DFT results

Formula & Space group & Case & Theory & Remark & W impurity formation energy, referenced to bulk W and bulk Nb [eV] \\
\hline
hexagonal NbSi2 & P6222 & W_Nb defect & RPBE on r2SCAN geometries & not checked against measurements & 0.83 \\